Compound, Case, Theory, Remark, Result
"free-standing Hf0.5Zr0.5O2 slab (parent phase: tetragonal P42/nmc, orientation: (110), cation layers: 8)", "3.6 × 3.6 × 5.2 Å cell setting, Hf/Zr ordered in alternate layers, 2 O removed per 26 Å² of each surface and 2 F added per atom removed", r²SCAN+rVV10, not checked against measurements; it may have no barrier to the lower form; only metastable; the k-mesh can miss a band edge, "electron affinity (from the bulk band edge, face with the higher vacuum level) 3.46 eV; electron affinity (from the bulk band edge, face with the lower vacuum level) 3.39 eV"
polar o-phase (Pca21) ZrO2 (101) film with 8 layers of metal ions and vacuum on both sides, "polarization along c, H2O adsorbed on both sides, 3 per side per 37 Å² surface cell", one-shot HSE06 on r²SCAN+rVV10 orbitals and geometries, not checked against measurements; it may have no barrier to the lower form; sensitive to the arrangement of H; only metastable; the k-mesh can miss a band edge, "electron affinity (from the bulk band edge, polarization's positive face) 0.28 eV; electron affinity (from the bulk band edge, polarization's negative face) 2.77 eV"
polar o-phase (Pca21) HfO2 (100) film with 12 layers of metal ions and vacuum on both sides, "polar axis: c, adsorbates: none", r²SCAN+rVV10, not checked against measurements; the k-mesh can miss a band edge, "electron affinity (from the bulk band edge, mean of both faces) 3.05 eV"